DFT results

According to r²SCAN, Mg2ScNpN4 (space group P2/m) has a calculated band gap Eg of 0.5 eV.
According to r²SCAN, Tb3FeGaS7 (space group P63) has a Ga–S nearest-neighbor distance of 2.24 Å, a Fe–S nearest-neighbor distance of 2.48 Å and a Tb–S nearest-neighbor distance of 2.76 Å.
According to r2SCAN+rVV10 shifted to the HSE06 gap, C3H6K2N10O4 (space group P-1) has a direct absorption edge (α = 1 μm⁻¹) of 4.21 eV, a calculated absorption onset relative to the band gap of 0.14 eV, a direct absorption edge (α = 10 μm⁻¹) of 4.67 eV, an absorption coefficient at 589 nm from direct transitions of 0.00 per μm and an ideal solar cell efficiency η (thickness L = 0.5 μm, direct absorption) of 0.0 %.
At the r²SCAN level, NbCo4B2 (space group Cmmm) (remark: metallic, and in good metals electrons carry most of the heat) shows a bulk/shear modulus ratio of 1.74, a speed of sound (longitudinal) of 7.35 km/s, a S-wave velocity VS of 4.19 km/s, an average speed of sound of 4.66 km/s, a Debye temperature θD of 645 K and a minimum phonon thermal conductivity of 1.9 W/(m K).
At the r²SCAN level, Ni2InSn (space group Pmmn) shows a wavelength of the dip in reflectivity of 510 nm and a reflectance at the local minimum of the reflection spectrum of 48 %.
According to r2SCAN+rVV10, TlThSe2Cl (space group P21/m) has an average volume per atom of 33 Å³ per atom.
At the r²SCAN level, HfMnNi6 (space group P4/mmm) shows a μ0M of 0.71 T and a spin polarisation at the Fermi level of -51 %.
According to r²SCAN, ScZr4In5 (space group P4/mmm) has a real part of the dielectric function at 633 nm of 3.7 and an absorptive part ε2 of the complex permittivity for 633 nm light of 17.
At the r2SCAN+rVV10 level, C5H10ClNO (space group P212121) shows an electron density-of-states effective mass of 5.9 m_0, a NC (300 K) of 3.6e+20 cm⁻³, a splitting between the lowest and second-lowest conduction bands of 0.00 eV, a hole eff. mass of 24 m_0, a mh* (DOS) of 16 m_0 and an effective valence band density of states (300 K) of 1.6e+21 cm⁻³.
At the r2SCAN+rVV10 level, CsRbSnTeS2 (space group C2/m) shows a C46 of 0.1 GPa.
At the r2SCAN shifted to the HSE06 gap level, Li3IrF7 (space group Cm) shows a refractive index in the long-wavelength limit of 1.53, a clamped-ion dielectric permittivity ε(∞) of 2.34, a refractive index at 589 nm of 1.64, a birefringence in the long-wavelength limit of 0.040, a birefringence value (Δn) at λ = 589 nm of 0.155 and a direct absorption edge (α = 1 μm⁻¹) of 2.16 eV.
At the r²SCAN level, A-type Lu2O3 (space group P-3m1) shows a mh (∥ ab) of 1.9 m_0 and a hole eff. mass (c direction) of 0.76 m_0.
According to GW (G0W0 from r2SCAN), K2YNb5O15 (space group Cmmm) has a calculated direct band gap of 3.95 eV, a quasiparticle renormalization factor Z at the VBM of 0.73, a QP weight at the CBM of 0.78, a calculated Eg^SOC of 3.19 eV and a calculated lowest direct energy gap with spin–orbit effects of 3.94 eV.
According to r²SCAN, Nb12Sn3As (space group Pmmm) has an interband imaginary permittivity ε″ at 0.5 eV of 85, an interband imaginary permittivity ε″ at 0.75 eV of 53, an interband imaginary permittivity ε″ at 1 eV of 38, an interband imaginary permittivity ε″ at 1.25 eV of 39, an interband imaginary permittivity ε″ at 1.5 eV of 36 and an interband imaginary permittivity ε″ at 2 eV of 27.
At the r²SCAN level, Ag2AuNpO6 (space group C2/m) shows an electron band mass of 2.00 m_0.
According to r²SCAN, CaIn6Ga (space group P4/mmm) has a mean Bader charge on calcium atoms of 1.32 e, a mean Bader charge on indium atoms of -0.20 e and a mean Bader charge on gallium atoms of -0.14 e.